According to PBEsol, the bcc Mo(001)/O (45.3 atoms/nm²)/bcc Mo(001) interface (listed from the bottom up, close-packed rows parallel) (remark: the same calculation in r2SCAN missed its lab check; an idealized interface; a lower structure may exist) has a W<sub>sep</sub>,min of 1.51 J/m2. At the r2SCAN level, the L10 TiAl(101) / 7.2 O atoms per nm² / L10 TiAl(101) junction (listed from the bottom up, close-packed rows parallel, the two leads aligned) (remark: this method missed its lab check; an idealized interface) shows a W<sub>sep</sub>,min of 1.99 J/m2. At the RPBE level, the (44-83) TB in WC-type TaN (remark: not checked against measurements; a lower structure may exist; may not be converged; the cut leaves faces that lie above the crystal's plain ones) shows a separation work of 3.49 J/m2. At the RPBE level, the face-centred cubic Cu(111) / O / face-centred cubic Cu(111) stack with O at 28.6 × 10¹⁴ cm⁻² (listed from the bottom up, close-packed rows parallel, the two leads twinned) (remark: the same calculation in r2SCAN missed its lab check; an idealized interface; the parted faces rebuild; a lower structure may exist) shows a W<sub>sep</sub>,min of 0.43 J/m2.